Task: estimate the CCSD(T)//ωB97X-D3(BJ) result for gaseous NbCl4(NHMe) (name: tetrachloro(methylamido)niobium) (remark: not checked against measurements).
Answer: vertical ionization energy 10.14 eV, vertical electron affinity 2.43 eV, adiabatic electron affinity 2.82 eV and anion vertical detachment energy 3.03 eV

Task: estimate the CCSD(T)//ωB97X-D3(BJ) result for gaseous ZrCl3(OEt) (name: trichloro(ethoxo)zirconium) (remark: not checked against measurements).
Answer: vertical ionization energy 11.32 eV, adiabatic ionization energy 10.53 eV, vertical electron affinity 0.12 eV, adiabatic electron affinity 0.93 eV and anion vertical detachment energy 1.83 eV

Q: What does PBE0-D3(BJ)//ωB97X-D3(BJ) give for gaseous Sn(dmae)2 (name: bis(2-dimethylaminoethoxo)tin) (remark: not checked against measurements)?
A: The vertical ionization energy is 7.04 eV and the adiabatic ionization energy is 6.70 eV.

Task: estimate the ωB97M-V//ωB97X-D3(BJ) result for gaseous AsMe2(tBu) (name: (tert-butyl)dimethylarsine).
Answer: vertical ionization energy 8.24 eV and adiabatic ionization energy 7.65 eV

Task: estimate the ωB97M-V//ωB97X-D3(BJ) result for gaseous AsH2(hmds) (name: (bis(trimethylsilyl)amino)arsine) (remark: not checked against measurements).
Answer: vertical ionization energy 8.62 eV, adiabatic ionization energy 7.79 eV, adiabatic electron affinity (the anion is in loosely held pieces) 0.11 eV and anion vertical detachment energy (the anion is in loosely held pieces) 2.20 eV

Task: estimate the B2GP-PLYP-D3(BJ)//ωB97X-D3(BJ) result for gaseous Hf(NiPr2)(OMe)3 (name: (diisopropylamido)trimethoxohafnium) (remark: not checked against measurements).
Answer: vertical ionization energy 7.38 eV and adiabatic ionization energy 6.84 eV

Q: What does ωB97M-V//ωB97X-D3(BJ) give for gaseous BCl2(hfac) (name: dichloro(hexafluoroacetylacetonato)borane) (remark: not checked against measurements)?
A: The vertical ionization energy is 10.89 eV, the adiabatic ionization energy is 10.08 eV, the vertical electron affinity is 2.42 eV, the adiabatic electron affinity is 3.03 eV and the anion vertical detachment energy is 3.51 eV.

Q: What does B2GP-PLYP-D3(BJ)//ωB97X-D3(BJ) give for gaseous Pt(CO)3(PMe3) (name: tricarbonyl(trimethylphosphine)platinum) (remark: not checked against measurements)?
A: The vertical ionization energy is 7.81 eV, the adiabatic ionization energy is 7.27 eV, the adiabatic electron affinity (the anion is in loosely held pieces) is 0.25 eV and the anion vertical detachment energy (the anion is in loosely held pieces) is 1.54 eV.

Q: What does r2SCAN-D4//ωB97X-D3(BJ) give for gaseous MnCp(CO)(PH3) (name: carbonyl(cyclopentadienyl)(phosphine)manganese) (remark: not checked against measurements; a ground state's spin is unsure; this method's vertical and adiabatic electronic energies are in an impossible order, so at least one is poor)?
A: The vertical ionization energy is 6.47 eV and the adiabatic ionization energy is 6.71 eV.

Q: What does B2GP-PLYP-D3(BJ)//ωB97X-D3(BJ) give for gaseous YH(NMe2)2 (name: bis(dimethylamido)hydridoyttrium) (remark: not checked against measurements)?
A: The vertical ionization energy is 7.80 eV, the adiabatic ionization energy is 7.23 eV, the vertical electron affinity is 0.17 eV, the adiabatic electron affinity is 0.44 eV and the anion vertical detachment energy is 0.66 eV.

Task: estimate the CCSD(T)//ωB97X-D3(BJ) result for gaseous Y(OH)(OEt)2 (name: diethoxo(hydroxo)yttrium) (remark: not checked against measurements).
Answer: vertical ionization energy 9.55 eV, adiabatic ionization energy 8.78 eV, vertical electron affinity 0.22 eV, adiabatic electron affinity 0.47 eV and anion vertical detachment energy 0.68 eV

Q: What does B2GP-PLYP-D3(BJ)//ωB97X-D3(BJ) give for gaseous YCp2Br (name: bromobis(cyclopentadienyl)yttrium) (remark: not checked against measurements)?
A: The vertical ionization energy is 8.26 eV, the adiabatic ionization energy is 8.16 eV, the vertical electron affinity is 0.39 eV, the adiabatic electron affinity is 0.55 eV and the anion vertical detachment energy is 0.56 eV.

Q: What does ωB97M-V//ωB97X-D3(BJ) give for gaseous PdCpH (name: (cyclopentadienyl)hydridopalladium) (remark: not checked against measurements)?
A: The vertical ionization energy is 7.66 eV, the adiabatic ionization energy (the cation is rearranged) is 6.32 eV, the vertical electron affinity is 0.99 eV and the adiabatic electron affinity is 1.58 eV.

Task: estimate the B2GP-PLYP-D3(BJ)//ωB97X-D3(BJ) result for gaseous Fe(chd)(CO)3 (name: tricarbonyl(1,3-cyclohexadiene)iron) (remark: not checked against measurements; the double hybrid and the other functionals disagree).
Answer: vertical ionization energy 8.75 eV and adiabatic ionization energy 8.31 eV

Task: estimate the r2SCAN-D4//ωB97X-D3(BJ) result for gaseous ScCp2(SiH3) (name: bis(cyclopentadienyl)(silyl)scandium) (remark: not checked against measurements).
Answer: vertical ionization energy 7.43 eV, adiabatic ionization energy (the cation is rearranged) 6.84 eV, vertical electron affinity 0.56 eV, adiabatic electron affinity 0.85 eV and anion vertical detachment energy 0.81 eV

Task: estimate the CCSD(T)//ωB97X-D3(BJ) result for gaseous Al(EtCp)Me (name: (ethylcyclopentadienyl)(methyl)aluminium) (remark: not checked against measurements).
Answer: vertical ionization energy 5.97 eV, adiabatic ionization energy 4.93 eV, vertical electron affinity 0.40 eV, adiabatic electron affinity (the anion is rearranged) 1.13 eV and anion vertical detachment energy (the anion is rearranged) 2.06 eV

Task: estimate the B2GP-PLYP-D3(BJ)//ωB97X-D3(BJ) result for gaseous Nb(CF3)Cl4 (name: tetrachloro(trifluoromethyl)niobium) (remark: not checked against measurements).
Answer: vertical ionization energy 10.77 eV, adiabatic ionization energy 9.01 eV, vertical electron affinity 2.61 eV, adiabatic electron affinity 3.16 eV and anion vertical detachment energy 3.58 eV

Task: estimate the B2GP-PLYP-D3(BJ)//ωB97X-D3(BJ) result for gaseous PdCl2(cod) (name: dichloro(1,5-cyclooctadiene)palladium) (remark: not checked against measurements).
Answer: vertical ionization energy 9.08 eV, adiabatic ionization energy 8.56 eV, vertical electron affinity 1.20 eV, adiabatic electron affinity (the anion is rearranged) 1.72 eV and anion vertical detachment energy (the anion is rearranged) 3.23 eV

Task: estimate the PBE0-D3(BJ)//ωB97X-D3(BJ) result for gaseous Sc(allyl)3 (name: tris(allyl)scandium) (remark: not checked against measurements).
Answer: vertical ionization energy 7.26 eV, adiabatic ionization energy 7.04 eV, adiabatic electron affinity 0.51 eV and anion vertical detachment energy 0.65 eV

Task: estimate the CCSD(T)//ωB97X-D3(BJ) result for gaseous FeCl2(CO)2 (name: dicarbonyldichloroiron) (remark: not checked against measurements).
Answer: vertical ionization energy 9.08 eV

Q: What does CCSD(T)//ωB97X-D3(BJ) give for gaseous Nb(OEt)2 (name: diethoxoniobium) (remark: not checked against measurements)?
A: The vertical ionization energy is 6.79 eV, the adiabatic ionization energy is 6.55 eV, the adiabatic electron affinity is 0.56 eV and the anion vertical detachment energy is 0.57 eV.

Task: estimate the ωB97M-V//ωB97X-D3(BJ) result for gaseous Hf(CF3)(NMe2)3 (name: tris(dimethylamido)(trifluoromethyl)hafnium) (remark: not checked against measurements).
Answer: vertical ionization energy 8.41 eV and adiabatic ionization energy (the cation is rearranged) 6.06 eV

Task: estimate the CCSD(T)//ωB97X-D3(BJ) result for gaseous Sn(O2CH)2 (name: bis(formato)tin) (remark: not checked against measurements).
Answer: vertical ionization energy 9.83 eV, adiabatic ionization energy 9.33 eV, adiabatic electron affinity (the anion is rearranged) 0.96 eV and anion vertical detachment energy (the anion is rearranged) 1.96 eV

Q: What does ωB97M-V//ωB97X-D3(BJ) give for gaseous SiCl3(hfac) (name: trichloro(hexafluoroacetylacetonato)silane) (remark: not checked against measurements)?
A: The vertical ionization energy is 10.78 eV, the adiabatic ionization energy is 10.10 eV, the vertical electron affinity is 1.36 eV, the adiabatic electron affinity is 2.83 eV and the anion vertical detachment energy is 3.72 eV.

Q: What does r2SCAN-D4//ωB97X-D3(BJ) give for gaseous Zr(SiMe3)(OMe)3 (name: trimethoxo(trimethylsilyl)zirconium) (remark: not checked against measurements)?
A: The vertical ionization energy is 7.14 eV and the adiabatic ionization energy is 6.54 eV.